Simulation summary

Formula; System; Theory; Remark; log₁₀ of the uptake-rate ratio of oxidized Cu to SiO2 at 250 °C; log₁₀ of the uptake-rate ratio of oxidized Cu to SiO2 at 400 °C; log₁₀ of the uptake-rate ratio of oxidized Cu to SiO2 at 550 °C
OH-terminated Cu2O(100) (5.6 bridging groups per nm², a model for native Cu oxide) relative to OH-terminated amorphous SiO2 (4.1 groups per nm²); initial uptake of MoCl5 with no inhibitor, precursor at 10 Pa; transition-state theory on optB88-vdW//r2SCAN+rVV10 (no better than guessing on published processes); "r2SCAN+rVV10 missed its lab check on sticking probabilities; first steps on ideal surfaces, not a film's selectivity; one patch of a glass that a learned potential made; the slab has a lower form; this approach missed its lab check on selectivity; uptake on SiO2 may be too low; uptake on oxidised Cu may be too high"; 0.0; 0.4; 1.0